When gallium orthovanadate (#65) is calculated with GW (G0W0 from PBE), the calculated VBM–CBM gap is 1.57 eV.
When Ti2IrCo2Al (#38) (+1.5% (100) biaxial strain, out-of-plane dimension fixed) is calculated with DFT-PBEsol, the calculated VBM–CBM gap is 0.00 eV.
When Li2ZrMoO4 (#187) is calculated with rVV10, the calculated VBM–CBM gap is 0.00 eV.
When BaCaNI (#25) is calculated with LAK, the calculated VBM–CBM gap is 0.00 eV.